Calculated properties

Crystal & Space group & Case & Theory & Result \\
\hline
TaNbP2 & Imm2 & +1% biaxial strain in the (001) plane & DFT-PBEsol & longest P bond length in the first coordination shell 2.537 Å; εzz (z normal to the (001) plane) -0.942 % \\
orthorhombic indium gold aluminum phosphide (InAuAl2P4) & Pmm2 & - & DFT-PBEsol & longest P bond length in the first coordination shell 2.555 Å \\
Al2B4N5P & Cm & +1.6% biaxial strain in the (001) plane & rev-vdW-DF2 & longest P bond length in the first coordination shell 1.969 Å; εzz (z normal to the (001) plane) -3.968 % \\
gamma-P3N5 & - & under 6 GPa & DFT-PBEsol & longest P bond length in the first coordination shell 1.737 Å; relative change in volume ΔV/V0 -4.750 % \\
monoclinic ordered In0.5Al0.5P0.25As0.75 & Cm & -1.6% [010] uniaxial strain & DFT-PBEsol & longest P bond length in the first coordination shell 2.558 Å; average transverse strain 0.433 % \\
orthorhombic Al3NP2 & C222 & -1% [100] uniaxial strain & DFT-PBEsol & longest P bond length in the first coordination shell 2.358 Å; average transverse strain 0.341 % \\
monoclinic InP3O9 & Cc & biaxial ε∥ = +0.8%, (001) plane & DFT-PBE & longest P bond length in the first coordination shell 1.614 Å; εzz (z normal to the (001) plane) -0.557 % \\
Nb4AsP3 & Cm & -0.8% biaxial strain in the (100) plane & DFT-PBE & longest P bond length in the first coordination shell 2.562 Å; εzz (z normal to the (100) plane) 0.787 % \\
orthorhombic Ga6NP5 & C222 & biaxial ε∥ = +1.2%, (001) plane & DFT-PBE & longest P bond length in the first coordination shell 2.413 Å; εzz (z normal to the (001) plane) -1.030 % \\
SbGa2P2As & Imm2 & -2% biaxial strain in the (100) plane & DFT-PBE & longest P bond length in the first coordination shell 2.377 Å; εzz (z normal to the (100) plane) 1.046 % \\
monoclinic ordered Ga0.25Al0.75P0.5As0.5 & Pm & +2.4% [001] uniaxial strain & DFT-PBEsol & longest P bond length in the first coordination shell 2.401 Å; average transverse strain -0.589 % \\
In2GaAl2P5 & Cm & -3% biaxial strain in the (010) plane & DFT-PBE & longest P bond length in the first coordination shell 2.529 Å; εzz (z normal to the (010) plane) 2.085 % \\